amorphous-phase TeO$_2$, reaction Te-O + HF → Te-F + H-O of one molecule with one Te-O bond, at one 2.13 Å bond picked for a low transition state, with the attacked Te bonded to 4 O, and the leaving O to 2 Te at an angle of 112° to the bond, before the molecule comes
functional: r²SCAN+rVV10
remark: a learned potential made the glass
atoms-in-molecules (AIM) charge on the Te undergoing attack: 2.31 e
partial charge (Bader) on the leaving O: -1.16 e